Simulation summary

| crystal | symmetry | system | functional | remark | result |
|---|---|---|---|---|---|
| gaseous RuCp(SiH3)(CO)2 | - | name: dicarbonyl(cyclopentadienyl)(silyl)ruthenium | binary-encounter-Bethe (BEB) theory on G0W0 levels//ωB97X-D3(BJ) | not checked against measurements | Maxwellian-averaged ionization rate coefficient at an electron temperature of 2 eV 9.6e-16 m³/s; Maxwellian-averaged ionization rate coefficient at an electron temperature of 3 eV 6.8e-15 m³/s; Maxwellian-averaged ionization rate coefficient at an electron temperature of 5 eV 4e-14 m³/s; Maxwellian-averaged ionization rate coefficient at an electron temperature of 10 eV 2e-13 m³/s |
| bare Si0.5Ge0.5(100), with buckled dimers (p(2×2)) | - | etch step (*Ge)2(*SiF)GeF → (*Ge)2GeF2 + *Si (F moving from its neighbour; once the site has reacted with 1 F2), 1.22 nm² cell | HSE06-D3(BJ)//r²SCAN+rVV10 | its k-points omit Γ, so the gap may be too wide; one random arrangement of the alloy | theoretical E_gap (thin slab, incl. surface states, before reaction) 1.04 eV; E_HOMO (slab, before reaction, vs. vacuum) -5.90 eV; vacuum-aligned LUMO level of the starting slab -4.86 eV; theoretical electronic band gap of the thin slab in the transition structure, with surface states included 0.96 eV; theoretical electronic band gap of the product-adsorbed thin slab, with surface states included 0.84 eV |
| clean α-Al₂O₃(11̄02) surface | - | surface Al atom (bonded to 5 O, and to S of the adsorbate; level with the adsorbate-free surface's top heavy atom) beside reacted H2S (split into SH (on Al) and H (on O)), adsorption density 0.82 nm⁻² | HSE06 ΔSCF on r²SCAN+rVV10 geometries | its lab check passed, but had no case like this; other products may be lower | Al 2p3/2 chemical shift referenced to the substrate's own Al 2p3/2 line -0.13 eV |
| the reaction HI* → H* + I* on Rh(111) precovered with 1.9 (MeCp) per nm² | - | 1.57 nm² cell | harmonic transition-state theory on RPBE//rev-vdW-DF2 | any barrier to entering the layer is left out; the saddle is mainly another motion than the bond's breaking | log10 of the reactive sticking probability at 300 °C, assuming no blocking by the layer -3.6 |
| pyridine adsorbed on α-cristobalite SiO2(101) with 4.9 NH2 per nm² | - | coverage 0.61 per nm², intact | r²SCAN+rVV10 | the surface is metastable, as it has a lower form | deformation energy of the surface 0.02 eV; deformation energy of the adsorbate 0.00 eV; adsorbate-slab interaction energy, excluding deformation energies -0.56 eV; E_c^nl contribution to E_ads -0.23 eV |
| a-SnO₂ | - | reaction Sn-O + HBr → Sn-Br + H-O of one molecule with one Sn-O bond, FS of the reaction at a single 2.23 Å bond chosen for low E_TS, 6 O around the attacked Sn and 3 Sn around the leaving O, its other bonds at 99° and 147° to this one | r²SCAN+rVV10 | a learned potential made the glass; other bonds change too; the molecule splits at another bond first | net Bader charge of the tin atom under attack 2.46 e; partial charge (Bader) on the leaving O -1.31 e; net atomic charge of the molecule's Br from Bader analysis -0.48 e; Bader charge of the transferred hydrogen 0.65 e |
| HZO (HfZrO₄) | Pc | Ta-on-Hf substitution next to a H interstitial defect, polar orthorhombic phase, Hf and Zr in alternate (001) planes, charge -1, C1 symmetry, local vibrational mode: the 3rd highest of 3 | PBEsol at r²SCAN's lattice | - | harmonic vibrational frequency 938 cm-1 |
| interstitial Ir atom in hydrogenated amorphous silicon containing 10 at.% hydrogen | - | defect charge +1, energetically preferred site of each cell, arithmetic mean over cells | r2SCAN meta-GGA | this method missed its lab check; a learned potential made the glass | minimum interatomic distance to Ir 2.33 Å |
| monoclinic HfO2 | P21/c | Sr on Hf's site next to interstitial Cu, charge +2, spin 1/2, about C1 symmetry, nucleus: Cu with 4 O at 1.81 to 1.83 Å and 2 Hf at 2.58 to 2.59 Å, part of the defect, 3.7 Å from the atom with the most spin | PBEsol on HSE06 geometries | transition-metal guests' couplings missed their lab check | A_iso(⁶³Cu) -0.92 MHz; ⁶³Cu anisotropic hyperfine constant b (A∥ = a + 2b) -0.40 MHz |
| Br-substituted H/4H-SiC(0001̄) (one H atop each outermost C, 6.1 H per nm² replaced) | - | 0.98 nm² surface cell | RPBE//r²SCAN+rVV10 | on the hexagonally stacked one of this polytype's two terraces; r2SCAN+rVV10 missed its lab check on level shifts | vacuum-level shift ΔE_vac from the unmodified surface, with the slab-interior potential as reference 1.56 eV |
| atomic Cl adsorbed on Co/Si-terminated CoSi(100) precovered with 3.2 Me-amd per nm² | - | 1.56 nm² cell, Me-amd: N,N'-dimethylacetamidinate | rev-vdW-DF2 | the layer rearranges into a lower form than its reference | smallest bond length between Cl of the adsorbate and Co of the surface 2.26 Å |
| hydroxylated monoclinic ZrO₂(001) with 7.5 bridging OH per nm² | - | etch step *Zr + *OH + HCl(g) + H2O(g) → *Zr-Cl + H2O(g) + H2O(g) (HCl turning OH into H2O, with H2O as the proton's relay), 1.07 nm² surface cell | r²SCAN+rVV10 | not checked against measurements; no saddle was found | activation energy relative to the start of the reaction path 0.00 eV |
| BCl₃ on the bare IrO₂(110) surface | - | not dissociated, surface concentration 0.83E14 cm-2 | vdW-DF2 | the same calculation in r2SCAN+rVV10 missed its lab check; the thin slab distorts; at best metastable, as a reacted form is lower in r2SCAN+rVV10 | ΔE_ads (negative means binding) -1.33 eV |
| GaN (101̄0) facet with one Ga–NH₂ bond per top Ga and one N–H bond per top N | - | reaction N-GaMe2* + N2H4 → N-GaMe(NHNH2)* + CH4 (co-reactant's ligand exchange; following N-H* + GaMe3 → N-GaMe2* + CH4; the grafted Ga is bonded to one N and one NH2 of the surface), 0.99 nm² supercell | RPBE//r²SCAN+rVV10 | not checked against measurements | initial-state adsorption energy ΔE_ads (negative if energetically favourable) 0.12 eV; E_rxn (non-interacting reactants to non-interacting products) -0.58 eV; reaction energy ΔE from non-interacting reactants to adsorbed products, desorption not included -0.39 eV; gaseous product desorption energy -0.20 eV |
| SiH₄* → SiH₃* + H* on acac-precovered Ir(211) (1.6 acac/nm²) | - | 1.82 nm² cell, acac: acetylacetonate | rev-vdW-DF2 | the layer has a lower arrangement that the search missed; counts from the reactant's rearranged layer; the search may have missed a lower arrangement of the layer; the saddle is mainly another motion than the bond's breaking; further bonds break past the saddle | Si-H bond length in the transition state (breaking bond) 1.53 Å; modulus of the imaginary harmonic frequency of the transition structure on a rigid slab 72 cm-1; q_ads(TS), net Bader charge 0.03 e; ZPE correction to E_a,fwd -0.01 eV |
| clean GaAs(111)B-2×2 | - | reaction H2O(g) → OH* + H* (dissociative adsorption) at two atoms of one trimer (bare As and bare As), 1.66 nm² cell | ωB97M-V//r²SCAN+rVV10 | not checked against measurements; other bonds change too | ΔE_rxn from the separated reactants to the product 1.88 eV |
| Co interstitial in a-TeO₂ | - | +3 charge state, Fermi level at the middle of the gap, averaged over supercells using the most stable site in each | HSE06 on r²SCAN geometries | not checked against measurements; a learned potential made the glass | E_sol vs. isolated Co atom -3.45 eV |
| rock-salt tantalum carbide | - | vacancy-assisted diffusion of substitutional Ni on Ta sites, path: the lowest for long-range travel | DFT (PBEsol) | not checked against measurements | diffusion barrier 3.94 eV |
| Hf₀.₅Zr₀.₅O₂/SiO₂/Si(001) | - | O vacancy (charge 0; 1.7 Å into the amorphous SiO2 from the SiO2/Hf0.5Zr0.5O2 interface nearest the channel's lower face; nearest its centre are Si at 1.4 Å, Si at 1.5 Å and O at 2.4 Å) in a stack | PBEsol on HSE06 geometries | atoms' shifts narrowly missed their lab check; one small model of the interface | initial-state contribution to the defect-induced Si 2p binding-energy shift of an atom 3.6 Å from the defect's center -0.01 eV; initial-state contribution to the defect-induced O 1s binding-energy shift of an atom 3.6 Å from the defect's center 0.00 eV; initial-state contribution to the defect-induced Zr 3d binding-energy shift of an atom 3.7 Å from the defect's center -0.04 eV |
| zinc-blende indium phosphide | F4̄3m | Be-on-In substitution next to a Se-on-P substitution, lowest formation energy configuration for each q | HSE06 hybrid DFT | - | P_min (q = 0), lowest principal value of the elastic dipole tensor P_ij (P > 0 for expansion) -8.1 eV; median of the three elastic dipole tensor eigenvalues for the defect with charge 0 (positive when the crystal tends to expand) -8.1 eV; elastic dipole tensor, max. principal value (q = 0, > 0 for expansion) -6.6 eV |
| planar-constrained hexagonal h-GaN with 25% of the cations replaced by Mg and 8.33% by Mo | - | stress-free, Ga₃₂Mg₁₂Mo₄N₄₈ SQS supercell, one configuration | DFT (PBEsol) | not checked against measurements; an electronic state is unsure; a structure has almost no gap, so the k-mesh may be too coarse | energy above the wurtzite phase 236.5 meV per formula unit |
| CH₃N(CH)CH₃ on the Al/Cu-terminated (101) facet of the θ phase of CuAl₂ | - | - | rev-vdW-DF2 | - | Bader net charge Q_ads -1.14 e; work-function difference between the surface with and without the adsorbate, one adsorbate per 1.41 nm² -0.58 eV; highest unscaled harmonic adsorbate frequency ω_max 3019 cm-1 |
| SiH₃SiH₂(ads) on Ru(101̄5) with an initial acetylacetonate coverage of 1.8 per nm² | - | 1.69 nm² cell, acac: acetylacetonate | rev-vdW-DF2 | an adsorbate has partly split; an adsorbed state may be short-lived | smallest bond length between Si of the adsorbate and Ru of the surface 2.33 Å; smallest bond length between H of the adsorbate and Ru of the surface 1.68 Å; longest silicon-hydrogen bond length in the adsorbate 1.88 Å; d_Si–Si of the adsorbed species 2.92 Å |
| tantalum disilicide (TaSi₂) | P6₂22 | Cl interstitial defect, minimum-energy configuration, Cl uptake from Cl₂ gas | PBEsol on rescaled r²SCAN geometries | not checked against measurements | energy of solution ΔE_sol (ZPE not included) 6.26 eV; ΔE_sol (with r2SCAN ZPE correction) 6.30 eV |